Compound, Space group, System, Functional, Remark, Valence band maximum below the vacuum level [eV]
Ga3AlN2As2, Cm, "(010) surface, 8.9 Å film", r²SCAN, -, 4.84
BiSbTe3, R3m, "sheet, 2 layers", PBEsol+D3, -, 5.01
CaLaPTe(11-20) surface, R3m, 10.8 Å slab, PBEsol, -, 3.82
lead iodide (PbI2), P3m1, "ultrathin sheet, 4 ML", r2SCAN+rVV10, -, 6.42
Sb2Te5, -, "neutral antisite Sb on the Te sublattice (Sb_Te) (4-fold site) in a sheet, 35 atoms per supercell", PBEsol, -, 5.00
Ag2SiS3(100) surface, Cmc2_1, 5.7 Å slab, HSE12s, -, 6.41
Hf2ZrS2Se4, -, "neutral Hf vacancy (V_Hf) in a sheet, 27 atoms per supercell", r²SCAN, "doubtful: the cell, or its vacuum, may be too small for this result", 6.26
CdSnS2(10-10) surface, P6_3mc, 14.1 Å slab, HSE06, "doubtful: the cells may differ in a second way, such as a distortion that only some of them made, so their differences needn't come from the stated change", 5.30
Cs2In2As2S, -, "thin film exposing the (110) face, ca. 12 Å thick, in the ordered crystal's own setting", HSE06, -, 3.78
cesium strontium chloride (CsSrCl3), P4/mbm, "(100) face, 7.8 Å slab", PBEsol, -, 6.78
B4P2AsSb, R3m, "(11-20) surface, 8.4 Å film", PBEsol, -, 5.08
orthorhombic yttrium nickelate(001) surface, -, 5.1 Å slab, LDA, -, 5.75